When a (100)-oriented surface of tetragonal Pt₂Au [I4/mmm, #139] (film thickness 4.2 Å) is calculated with DFT (PBEsol), the mean distance to the nearest neighbour is 2.664 Å, the distance between the film's outermost nuclei is 2.843 Å and the shortest distance between two atoms is 2.548 Å. We ran r2SCAN meta-GGA on a neutral hafnium-on-titanium antisite defect (HfTi) in tetragonal Hf₂Ti₂CN₃ [P4/mmm, #123] (32-site supercell, all Δμ = 0 relative to the elemental phases) and found that its formation energy is -0.17 eV. We ran PBEsol+D3 on orthorhombic Ba₂Bi₂LiAgS₂Se₄ [Amm2, #38] and found that its calculated band gap is 1.32 eV. We ran r2SCAN meta-GGA on a (110)-oriented surface of tetragonal La₄YGa₅ [P4/mmm, #123] (film thickness 10.3 Å) and found that its surface energy is 0.92 J/m2. We ran HSE06 hybrid DFT on a (110)-oriented surface of cubic BaSrPdAg [F4̄3m, #216] (film thickness 13.5 Å) and found that its work function is 2.15 eV. When a magnesium substitutional on scandium (MgSc) (site 2 of 3) in monoclinic Sc₃InAl₂N₆ [Pm, #6] (site fraction 1/12) is calculated with HSE06 hybrid DFT, the calculated widest gap near the Fermi level is 2.422 eV and the calculated gap between filled and empty levels is 0.000 eV. We ran r2SCAN meta-GGA on trigonal Hf₆IrSb₂ [P31m, #157] and found that its lattice constant a is 7.782 Å and its lattice constant c is 3.616 Å. We ran DFT (PBEsol) on a (010)-oriented surface of monoclinic Fe₂Pt₂Pd₅ [C2/m, #12] (film thickness 3.8 Å) and found that its calculated band gap is 0.00 eV. We ran r2SCAN meta-GGA on cubic Nb₄GeSe₈ [F4̄3m, #216] and found that its lattice constant a is 10.52 Å, its density is 6.135 g/cm³, its mean distance to the nearest neighbour is 2.511 Å and its shortest distance between two atoms is 2.480 Å. When aluminum on a lattice site (AlRh) in Rh (site fraction 1/27) is calculated with PET-OMAD-S (machine-learned potential), the substitution energy is -1.74 eV. We ran HLE16 on a (100)-oriented surface of orthorhombic ordered In₀.₄Ga₀.₆As₀.₆Sb₀.₄ [Imm2, #44] (film thickness 8.5 Å) and found that its calculated band gap is 1.34 eV. When a neutral tantalum vacancy (VTa) (next to 8 Ta) in tetragonal ordered TiTa₂.₅Nb₀.₅ [I4/mmm, #139] (32-site supercell, all Δμ = 0 relative to the elemental phases) is calculated with r2SCAN-L (remark: doubtful: it includes the strain energy of another functional's geometry), the formation energy is 2.45 eV. We ran HSE06 hybrid DFT on Ca2Ni [P-1] and found that its calculated band gap is 0.00 eV. When Na2CrMoO4 [P2/m] is calculated with r2SCAN meta-GGA (remark: doubtful), the density of states within about 0.4 eV of the Fermi level is 0.073 states/eV per atom, the spin polarisation near the Fermi level is 11.10 % and the largest spin moment on one atom is 2.508 μB. We ran DFT-LDA on trigonal KGeO₆I [P312, #149] and found that its calculated smallest direct gap is 2.960 eV. We ran BEEF-vdW on a sulfur substitutional on boron (SB) in rhombohedral NpB₂C [R3̄m, #166] (site fraction 1/12) and found that its density of states within about 0.4 eV of the Fermi level is 1.165 states/eV per atom, its spin polarisation near the Fermi level is 72.83 %, its net spin moment of the cell is 20.29 μB and its largest spin moment on one atom is 3.452 μB.